DFT results

wurtzite Zn0.67Mg0.33O with Al on 4.17% of the cation sites and compensating vacancies on 2.08% of the cation sites, stress-free, one quasi-random Zn29Mg16Al2O48 cell
functional: r2SCAN+rVV10
average AIM (Bader) charge of Mg: 1.74 e